* Mn impurity in the bcc-Mo Σ3(110) twist GB, one impurity atom per 0.84 nm²: RPBE (remark: only its sign in r2SCAN was checked against measurements) Rice-Wang strengthening energy per solute atom (positive = strengthening, negative = embrittling), solute in its most stable site on either fracture surface -0.35 eV
* amorphous InGaZnO₄ with a low mass density of 5.53 g cm⁻³, O atom (bonded to 3 In and 1 Zn at 1.97 to 2.24 Å), pristine, quenched model 7: r2SCAN with semicore states (remark: such values missed their lab check; a learned potential made the glass) ¹⁷O quadrupolar coupling constant C_Q -2.24 MHz
* *CH₃CH₂CH₂ → *CH₃CHCH₂ + *H on Al₃Ta(110) (Al-terminated): harmonic transition-state theory on RPBE//rev-vdW-DF2 200 °C forward rate constant, log10(k/s⁻¹) 2.4, 300 °C forward rate constant, log10(k/s⁻¹) 4.3, 400 °C forward rate constant, log10(k/s⁻¹) 5.6, base-10 logarithm of the per-site reverse rate constant in s⁻¹ at 300 °C and unit coverages 11.4
* non-crystalline In–Ga–Zn oxide with [In]:[Ga]:[Zn] = 2:1:1, O vacancy (charge +1; the missing O was bonded to 2 In and 2 Zn; nearest metals Zn at 2.2 Å, In at 2.2 Å, In at 2.3 Å, Zn at 2.5 Å and Zn at 3.5 Å): HSE (remark: not checked against measurements; a learned potential made the glass; it may ionize in a larger cell) E_q − ½(E_(q−1) + E_(q+1)) (> 0: charge state q never stable) 1.17 eV
* Si(CH₃)(OC(CF₃)(CHC(CF₃)(O))) adsorbed on the Cu(111) surface: RPBE//rev-vdW-DF2 (remark: the same calculation in rev-vdW-DF2 missed its lab check) formation energy referenced to gas-phase CH₄, SiH₄, H₂O, HF and H₂ 12.89 eV
* β-Si3N4(0001) with 6.0 OH and 6.0 NH per nm², reaction Ru(dmbd)(CO)3 → Ru(dmbd)(CO)2* + CO (Ru(dmbd)(CO)3 = tricarbonyl(2,3-dimethylbutadiene)ruthenium), 1.50 nm² cell: r2SCAN+rVV10 (remark: the slab has a lower form) atoms-in-molecules (AIM) charge of the reacting O atom at the transition state -1.48 e, atoms-in-molecules (AIM) charge of the reacting Ru atom at the transition state 0.85 e, atoms-in-molecules (AIM) charge of the reacting C atom at the transition state 1.11 e
* adlayer of TaCp on Si-terminated TaSi2(10-12), A = 1.53 nm²: rev-vdW-DF2 (remark: the surface itself rearranges) electron work function at a surface coverage of 3.9 nm⁻² 3.64 eV, adsorbate Bader charge, averaged over the adlayer, at 3.9 adsorbates/nm² 0.50 e
* (101) face of alpha-cristobalite SiO₂ carrying 4.9 hydroxyls per square nanometre as single silanols, N atom (in C7H13N2Zr; bonded to 2 H and Zr; accepting an H bond from O) of the adsorbed product of the step O-Zr(C5H5)(NMe2)2* + NH3 → O-Zr(C5H5)(NH2)(NMe2)* + HNMe2 (earlier: ZrCp(NMe2)3 binds at O-H and loses NMe2 as HNMe2), adsorbate coverage of 0.61 per nm²: r2SCAN ΔSCF on r2SCAN+rVV10 geometries (remark: not checked against measurements; the product may have lower forms) ΔBE(N 1s) vs. gas-phase NH₃ (reference N bonded to 3 H) -2.16 eV, N 1s binding-energy shift excluding final-state relaxation, relative to N coordinated to 3 H in gaseous NH₃ 0.23 eV, electronic relaxation part of the nitrogen 1s XPS shift, referenced to N attached to 3 H in NH₃ vapour -2.39 eV
* O vacancy near the interface of SiO₂ on 4H-SiC, polar (0001)/(000-1) faces, 0.4 Å into the amorphous SiO2 from interface 2, the C face, (000-1), of 4H-SiC against SiO2, total charge +1, reaction: among the atoms of Si-H-C, a step that breaks C-H and forms C-Si and O-H: HSE (remark: one path at one site in one model; the products have a lower arrangement; not checked against measurements) reaction energy ΔE_r (E_FS − E_IS) 1.27 eV
* ZnTe, P incorporated on the Zn sublattice (P_Zn): G0W0 from r2SCAN + r2SCAN+rVV10 relaxation energies (remark: spin-orbit coupling matters here, and is left out; not converged with the cell's size; not checked against measurements) (0/+) charge transition level above the VBM 1.30 eV, (3−/2−) charge transition level above the VBM 2.20 eV
* initially clean α-Al₂O₃(0001) surface with 10.2 O atoms per nm² each replaced by 2 F, cell area 1.37 nm²: r2SCAN+rVV10 (remark: a rebuilt layer, which a real surface needn't reach) initial mean Bader charge on lifted surface Al with 3 bonds to added F 2.55 e, mean Bader charge after the modification, lifted surface Al bonded to 3 F of the added atoms 2.61 e, Al–O bond length before modification, averaged over the intact back bonds of raised surface Al bonded to 3 added F 1.687 Å, mean intact Al–O back-bond length after modification for a raised surface Al atom bound to 3 added F 1.726 Å
* CsCl-type ScPt, geometry optimized at the r²SCAN level: PBEsol + Boltzmann transport with a constant mean free path (remark: the same calculation in r2SCAN missed its lab check; the lattice has imaginary phonons at 295 K in one or more functionals) apparent Hall density at T = 295 K based on the magnitude of the average R_H 12.5 ×10²² cm⁻³, μ_Hall/ℓ (T = 295 K, MFP ℓ in nm) 0.682 cm²/Vs
* O_Se substitutional impurity in free-standing monolayer GeSe with a puckered honeycomb lattice: r2SCAN+rVV10 (remark: an unsure charge correction; such values missed their lab check) (2−/0) charge transition level above the VBM 1.68 eV, (2−/0) charge transition level below the CBM -0.08 eV, CTL (0/-2) w.r.t. vacuum -3.30 eV
* gas-phase electron-impact dissociative ionization e + TaO₂Cl → TaOCl⁺ + O + 2e: B2GP-PLYP-D3(BJ)//ωB97X-D3(BJ) (remark: not checked against measurements) 0 K thermochemical limit for the reaction 14.91 eV
* reaction Rh(hfac)(CO)* → Rh(hfac)* + CO* on Rh(211), hfac: hexafluoroacetylacetonate: harmonic transition-state theory on optB88-vdW//rev-vdW-DF2 (remark: the same calculation in rev-vdW-DF2 missed its lab check on barriers) 200 °C forward rate constant, log10(k/s⁻¹) 11.6, 300 °C forward rate constant, log10(k/s⁻¹) 11.8, 400 °C forward rate constant, log10(k/s⁻¹) 12.0, base-10 logarithm of the per-site reverse rate constant in s⁻¹ at 300 °C and unit coverages 11.5
* (100)-oriented freestanding β-Ga₂O₃ (C2/m) film 6 cation layers thick, Miller indices referred to a 12.2 × 3.0 × 5.8 Å cell, 2×1 surface cell, 2 HF adsorbed per 35 Å² cell on each surface: one-shot HSE06 on r2SCAN+rVV10 orbitals and geometries (remark: this method missed its lab check; sensitive to the arrangement of H; the k-mesh can miss a band edge) ionization energy from the bulk VBM averaged over both surfaces 8.48 eV
* non-crystalline In–Ga–Zn oxide with [In]:[Ga]:[Zn] = 1:3:2, Ga atom (bonded to 4 O at 1.82 to 1.87 Å), pristine, quenched model 2: HSE06 on r2SCAN geometries (remark: such values missed their lab check; a learned potential made the glass) C_Q(⁷¹Ga) -6.9 MHz
* O-vacancy defect in a-In-Ga-Zn-O of metal composition In:Ga:Zn = 3:1:1 (atomic), realization no. 6 of the 168-atom cell: r2SCAN + transition-state theory (remark: a learned potential made the glass; not checked against measurements; the highest saddle's energy is only estimated) lg(D / cm² s⁻¹) at 100 °C for q = +2 -19.7, lg(D / cm² s⁻¹) at 200 °C for q = +2 -15.5, lg(D / cm² s⁻¹) at 300 °C for q = +2 -13.0, lg(D / cm² s⁻¹) at 400 °C for q = +2 -11.3
* Pca21 La:ZrO₂ (6.25% La on the cation sublattice, 1.56% compensating V_O on the O sublattice, dopants filling adjacent (001) cation planes in sequence), stress-free Zr₃₀La₂O₆₃ cell, monodomain, 1 = long axis, 3 = polarization direction with fluorite as the nonpolar reference: LDA (remark: not checked against measurements) piezoelectric coefficient d33 -4.8 pm/V, piezoelectric coefficient d31 1.2 pm/V, piezoelectric coefficient d32 -5.2 pm/V, piezoelectric coefficient d15 -1.8 pm/V, piezoelectric coefficient d24 9.7 pm/V, effective piezoelectric coefficient d33,f of a clamped film along c -6.03 pm/V
* otherwise H-covered Si(001)-2×1, with one As atom just under the site, reaction Si2H6(g) → SiH3* + SiH3* (dissociative adsorption) at the two atoms of one dimer (bare Si and bare Si), 2.36 nm² cell: HSE06-D3(BJ)//r2SCAN+rVV10 (remark: r2SCAN+rVV10 missed its lab check on barriers; a lower path may exist) E_a from the adsorbed state 1.47 eV, apparent activation energy (TS relative to the separated reactants) 0.83 eV, backward reaction barrier 2.69 eV, overall energy barrier (largest rise from any state to a later one) 1.47 eV
* amorphous HfO₂ film surface with an areal OH density of 6.7/nm², reaction OH* + triazole → C2H2N3* + H2O (triazole = 1,2,4-triazole), supercell area of 1.19 nm²: r2SCAN+rVV10 (remark: one patch of a glass that a learned potential made) atoms-in-molecules (AIM) charge of the reacting Hf atom at the transition state 2.73 e, atoms-in-molecules (AIM) charge of the reacting O atom at the transition state -1.24 e, atoms-in-molecules (AIM) charge of the reacting H atom at the transition state 0.60 e
* Pca2₁ Hf₀.₅Zr₀.₅O₂ with 6.25% Ti on the cation sites, on a (111) polar-phase template at +2% epitaxial strain, in its own energetically favored orientation, one Hf₁₅Zr₁₅Ti₂O₆₄ quasirandom configuration: r2SCAN+rVV10 (remark: not checked against measurements) minimum pseudocubic lattice parameter 5.056 Å, length of the middle pseudocubic axis 5.078 Å, long-axis lattice parameter of the pseudocubic cell 5.306 Å
* HfZrO₄ (space group Pc), Cu incorporated on the Hf sublattice (Cu_Hf), total spin moment of 1 μB in the -2 charge state and 0 μB in the -3 charge state: r2SCAN + one-dimensional multiphonon theory with HSE06 coupling (remark: one vibration describes it poorly; the host also self-traps holes; other routes probably dominate; such values missed their lab check badly, and real capture can be far faster) hole trapping cross-section at 300 K, direct multiphonon mechanism, trap charge -3 before capture 4.4e-20 cm²
* H-terminated 4H-SiC(0001) (except at the reaction site), reaction CH3* + H* → CH2* + H2(g) (elimination from an adsorbed fragment; the group's H leaves with the other site's H, and its C atom bonds to that site) at two neighbouring top atoms (Si-CH3 and Si-H), simulation cell of area 0.98 nm²: r2SCAN+rVV10 (remark: not checked against measurements) E(separated products) − E(initial state) 2.71 eV, reaction energy (to the adsorbed products, before desorption) 2.67 eV, energy cost of releasing the product molecule from the surface into the gas phase 0.04 eV